Computed values

LAK on r²SCAN geometries gives an O atom (bonded to 3 In and 1 Zn; to 2 In and 1 Zn without the defect; 3.46 Å from the defect) at an O vacancy holding one H (charge -1; as H on metal; the missing O was bonded to 2 In, 1 Ga and 1 Zn; nearest metals Zn at 1.8 Å, Ga at 1.9 Å, In at 2.0 Å, In at 2.6 Å and In at 3.8 Å) in amorphous InGaZnO4 of low density (5.24 g/cm³) (remark: such values missed their lab check; a learned potential made the glass; it may ionize in a larger cell; metals trap two of the electrons, and in HSE06 such forms are almost never as stable as charge +1) a ¹⁷O quadrupole coupling constant (C_Q) of 2.08 MHz.